DFT results

Zr4NiPt3Ge4 (space group Pm) / PET-OMat-S (machine-learned potential) (remark: without LO-TO splitting) / ω_max(Γ) 255 cm⁻¹
monoclinic Nb2Ge3 (space group C2/m, No. 12) / PET-OMat-S (machine-learned potential) (remark: without LO-TO splitting) / ω_max(Γ) 268 cm⁻¹
monoclinic ZrTa2WC4 (space group C2/m, No. 12) / SevenNet-l3i5 (machine-learned potential) (remark: without LO-TO splitting) / ω_max(Γ) 663 cm⁻¹
orthorhombic Nb3VO8F4 (space group Pmm2, No. 25) / PET-MAD-S 1.6 (machine-learned potential) (remark: without LO-TO splitting) / ω_max(Γ) 1021 cm⁻¹
tetragonal Mg3NiAu2 (space group P4/mmm, No. 123) / PET-OMat-S (machine-learned potential) (remark: without LO-TO splitting) / ω_max(Γ) 291 cm⁻¹
orthorhombic Ti5W3CN3 (space group Imm2, No. 44) / SevenNet-l3i5 (machine-learned potential) (remark: without LO-TO splitting) / ω_max(Γ) 745 cm⁻¹
orthorhombic MnFe3PdPt5 (space group Pmm2, No. 25) / r²SCAN (remark: not the ground state; without LO-TO splitting) / ω_max(Γ) 242 cm⁻¹
monoclinic ordered Mg0.125Hg0.875O (space group Cm, No. 8) / SevenNet-l3i5 (machine-learned potential) (remark: without LO-TO splitting) / ω_max(Γ) 559 cm⁻¹
monoclinic C20H8Cl4N2 (space group P2_1/c, No. 14), under 1 GPa / rVV10 (remark: without LO-TO splitting) / ω_max(Γ) 3150 cm⁻¹
monoclinic PdCoNi2B4 (space group Pm, No. 6) / PET-OMat-S (machine-learned potential) (remark: without LO-TO splitting) / ω_max(Γ) 761 cm⁻¹
orthorhombic PbZn2O3 (space group Immm, No. 71) / PBEsol (remark: without LO-TO splitting) / ω_max(Γ) 531 cm⁻¹
tetragonal Au4Pb (space group I4/m, No. 87) / HSE06 (remark: doubtful: it relaxed to a cell whose proportions differ from the given one's by over 8%; without LO-TO splitting) / ω_max(Γ) 135 cm⁻¹
tetragonal TaMnAl2 (space group P4/mmm, No. 123) / PET-OMat-S (machine-learned potential) (remark: without LO-TO splitting) / ω_max(Γ) 317 cm⁻¹
GaPbBi2 (space group Fm-3m) / SevenNet-l3i5 (machine-learned potential) (remark: without LO-TO splitting) / ω_max(Γ) 60 cm⁻¹
trigonal Cd5MgS3Se3 (space group P3m1, No. 156) / SevenNet-l3i5 (machine-learned potential) (remark: without LO-TO splitting) / ω_max(Γ) 285 cm⁻¹
monoclinic C8H7NO2 (space group P2_1, No. 4), under 1 GPa / rVV10 (remark: without LO-TO splitting) / ω_max(Γ) 3300 cm⁻¹
Mg5Lu (space group P4/mmm) / PBEsol (remark: without LO-TO splitting) / ω_max(Γ) 250 cm⁻¹
trigonal Co2Al2Si (space group P-3m1, No. 164) / PBEsol (remark: without LO-TO splitting) / ω_max(Γ) 394 cm⁻¹
tetragonal ZrCdAl2 (space group P4/mmm, No. 123) / PBEsol (remark: without LO-TO splitting) / ω_max(Γ) 298 cm⁻¹
C3H20Cl2N2O5Pt (space group P-1), at 0.5 GPa / rVV10 (remark: without LO-TO splitting) / ω_max(Γ) 3605 cm⁻¹
orthorhombic CrBrI2 (space group Amm2, No. 38) / rVV10 (remark: not the ground state; without LO-TO splitting) / ω_max(Γ) 283 cm⁻¹
trigonal In5AlSb3As3 (space group P3m1, No. 156) / PBEsol (remark: without LO-TO splitting) / ω_max(Γ) 314 cm⁻¹
InBi (space group Fm-3m) / PBEsol (remark: without LO-TO splitting) / ω_max(Γ) 97 cm⁻¹
tetragonal CuNi2In (space group I-4m2, No. 119) / SevenNet-l3i5 (machine-learned potential) (remark: without LO-TO splitting) / ω_max(Γ) 223 cm⁻¹